Calculated properties

Task: estimate the PET-OMAD-S (machine-learned potential) result for the (100) surface of SnAu (Pnma, no. 62) (t<sub>film</sub> = 13.0 Å).
Answer: surface energy 0.72 J/m2

Task: estimate the HSE06 result for the (101) surface of MoRu3Si2 (P4/mmm) (11.0 Å film) (remark: doubtful: it includes the strain energy of another functional's geometry).
Answer: surface energy 2.96 J/m2

Task: estimate the PET-MAD-S 1.6 (machine-learned potential) result for the (10-10) surface of Pt<sub>7</sub>Rh<sub>2</sub> (P-31m, no. 162) (t<sub>film</sub> = 12.4 Å).
Answer: surface energy 2.17 J/m2

Q: What does PBEsol give for the (111) surface of antifluorite IrK<sub>2</sub>Br<sub>6</sub> (t<sub>film</sub> = 5.9 Å)?
A: The surface energy is 0.08 J/m2.

Q: What does HSEsol+SOC give for the (110) surface of CuY<sub>2</sub>Ca (P4/mmm, no. 123) (t<sub>film</sub> = 7.4 Å) (remark: doubtful: it includes the strain energy of another functional's geometry)?
A: The surface energy is 0.85 J/m2.

Task: estimate the PET-OMat-S (machine-learned potential) result for the (001) surface of rock salt NdP (t<sub>film</sub> = 5.8 Å).
Answer: surface energy 0.64 J/m2

Task: estimate the PET-OMat-S (machine-learned potential) result for the (110) surface of Au<sub>4</sub>PtSc<sub>5</sub> (P4/mmm, no. 123) (t<sub>film</sub> = 4.7 Å).
Answer: surface energy 1.04 J/m2

Task: estimate the r²SCAN result for the (100) surface of RhFe<sub>5</sub> (C2/m, no. 12) (t<sub>film</sub> = 17.2 Å).
Answer: surface energy 2.49 J/m2

Task: estimate the HSE06 result for the (10-10) surface of AlGa<sub>2</sub>Ni<sub>4</sub>Y (R-3m, no. 166) (t<sub>film</sub> = 3.5 Å) (remark: doubtful: it includes the strain energy of another functional's geometry).
Answer: surface energy 1.70 J/m2

Q: What does PBEsol give for the (010) surface of RbInP (C2/m) (8.3 Å film)?
A: The surface energy is 0.50 J/m2.

Q: What does r²SCAN give for the (100) surface of SrGeV2O8 (C2/m) (12.6 Å film)?
A: The surface energy is 1.89 J/m2.

Task: estimate the r²SCAN result for the (010) surface of SnPd<sub>2</sub>P (Pnma, no. 62) (t<sub>film</sub> = 9.2 Å).
Answer: surface energy 1.02 J/m2

Task: estimate the HSE06 result for the (10-10) surface of NiPd<sub>2</sub>Sb<sub>6</sub> (P-31m, no. 162) (t<sub>film</sub> = 11.4 Å) (remark: doubtful: it includes the strain energy of another functional's geometry).
Answer: surface energy 0.71 J/m2

Task: estimate the r²SCAN result for the (010) surface of Al<sub>4</sub>InP<sub>2</sub>As<sub>3</sub> (Cm, no. 8) (t<sub>film</sub> = 4.0 Å).
Answer: surface energy 0.68 J/m2

Task: estimate the PBEsol result for the (001) surface of Zn<sub>2</sub>CuP<sub>2</sub>O<sub>8</sub> (P-1, no. 2) (t<sub>film</sub> = 12.3 Å).
Answer: surface energy 0.30 J/m2

Q: What does PET-OMat-S (machine-learned potential) give for the (110) surface of Pb3SnSe3Te (P4mm) (15.7 Å film)?
A: The surface energy is 0.16 J/m2.

Q: What does PBEsol give for the (010) surface of V3Mo2Ru (Cmmm) (6.4 Å film)?
A: The surface energy is 3.07 J/m2.

Task: estimate the r2SCAN+SOC result for the (001) surface of GaPd<sub>8</sub>Ge<sub>2</sub> (Immm, no. 71) (t<sub>film</sub> = 11.6 Å) (remark: doubtful: it includes the strain energy of another functional's geometry).
Answer: surface energy 1.42 J/m2

Task: estimate the HISS result for the (10-10) surface of InAu<sub>3</sub>Mg<sub>4</sub> (R-3m, no. 166) (t<sub>film</sub> = 4.1 Å) (remark: doubtful: it includes the strain energy of another functional's geometry).
Answer: surface energy 0.90 J/m2

Task: estimate the r²SCAN result for the (11-20) surface of MnNi3Ga2 (P-3m1) (8.1 Å film).
Answer: surface energy 1.53 J/m2

Q: What does SevenNet-0 (machine-learned potential) give for the (001) surface of K2UO4 (I4/mmm) (19.8 Å film)?
A: The surface energy is 0.22 J/m2.

Task: estimate the HSE12 result for the (11-20) surface of Hg<sub>3</sub>CdSe<sub>2</sub>Te<sub>2</sub> (R3m, no. 160) (t<sub>film</sub> = 11.2 Å) (remark: doubtful: it includes the strain energy of another functional's geometry).
Answer: surface energy 0.16 J/m2

Task: estimate the OFR2 result for the (100) surface of RhLaSi<sub>2</sub> (P2<sub>1</sub>/m, no. 11) (t<sub>film</sub> = 8.8 Å) (remark: doubtful: it includes the strain energy of another functional's geometry).
Answer: surface energy 1.34 J/m2

Q: What does HISS give for the (10-10) surface of GaIrV (P-62m, no. 189) (t<sub>film</sub> = 6.2 Å) (remark: doubtful: it includes the strain energy of another functional's geometry)?
A: The surface energy is 1.75 J/m2.

Task: estimate the HSE06 result for the (10-10) surface of CdPb<sub>2</sub>Se<sub>3</sub> (P-3m1, no. 164) (t<sub>film</sub> = 7.3 Å).
Answer: surface energy 0.32 J/m2

Q: What does r²SCAN give for the (110) surface of AgAu<sub>4</sub>Mn (P4/mmm, no. 123) (t<sub>film</sub> = 9.5 Å) (remark: not the ground state)?
A: The surface energy is 0.92 J/m2.

Q: What does PBEsol give for the (010) surface of ZrCu<sub>2</sub>Tl<sub>2</sub>S<sub>4</sub> (C2/m, no. 12) (t<sub>film</sub> = 7.4 Å)?
A: The surface energy is 0.50 J/m2.

Q: What does PBEsol+D3(BJ) give for the (110) surface of SnZn<sub>2</sub>Mg<sub>3</sub> (P4/mmm, no. 123) (t<sub>film</sub> = 11.7 Å) (remark: doubtful: it includes the strain energy of another functional's geometry)?
A: The surface energy is 1.09 J/m2.

Q: What does LDA give for the (100) surface of CaSr<sub>6</sub>Ba<sub>2</sub> (C2/m, no. 12) (t<sub>film</sub> = 18.7 Å) (remark: doubtful: it includes the strain energy of another functional's geometry)?
A: The surface energy is 0.62 J/m2.

Q: What does TM give for the (110) surface of GaMg (Cmcm, no. 63) (t<sub>film</sub> = 11.0 Å) (remark: doubtful: it includes the strain energy of another functional's geometry)?
A: The surface energy is 0.90 J/m2.

Task: estimate the PBEsol+D3 result for the (110) surface of Sn<sub>4</sub>AgSe<sub>5</sub> (I4/m, no. 87) (t<sub>film</sub> = 13.0 Å) (remark: doubtful: it includes the strain energy of another functional's geometry).
Answer: surface energy 0.60 J/m2

Q: What does r²SCAN give for the (100) surface of MoV<sub>2</sub>Nb<sub>8</sub> (C2/m, no. 12) (t<sub>film</sub> = 15.1 Å)?
A: The surface energy is 2.68 J/m2.